With GGA-PBEsol, we obtain for interstitial B at the coincidence interface of tetragonal MoSi2(110) with bcc Ta(110) (one solute atom per 1.06 nm², matched at 3:7 surface cells, rotated by 24.7°, Ta strained by 1.4% and -3.1%) (remark: the same calculation in r2SCAN missed its lab check; an idealized interface, with no sites tried inside the Ta; the conductor would break within itself first) a Rice-Wang change in the work of separation per solute atom (negative if embrittling) (solute on the Ta fracture surface) of 0.10 eV.
Calculations on the nitrogen interstitial (Nᵢ) in TiB₂ (P6/mmm) (under 1 bar of N2, if no compound forms) with r2SCAN meta-GGA (remark: not checked against measurements) yield a log10 of the solubility in N atoms per host atom (100 °C) of -67.6, a log10 of the solubility in N atoms per host atom (400 °C) of -39.3 and a log10 of the solubility in N atoms per host atom (800 °C) of -26.1.
Calculations on MoBr₄ adsorbed on the Si-terminated (112) surface of tetragonal MoSi₂ precovered with Si at 16.9 nm⁻² (1.24 nm² cell) with rev-vdW-DF2 (remark: the surface itself rearranges; the layer rearranges into a lower form than its reference; an adsorbed state may be short-lived; the layer has a lower arrangement that the search missed) yield a shortest bond from adsorbate Mo to surface Si of 2.48 Å, a shortest bond from adsorbate Br to surface Si of 2.45 Å and a longest Mo-Br bond length within the adsorbate of 2.74 Å.
With r2SCAN meta-GGA, we obtain for O substituting for N at the Σ3 (112)[1-10] symmetric tilt grain boundary in rock-salt TiN (substituting for N 1.2 Å from the boundary plane, one solute atom per 0.88 nm²) (remark: not checked against measurements) a segregation energy from a substitutional site in bulk TiN (negative if bound) of -0.72 eV.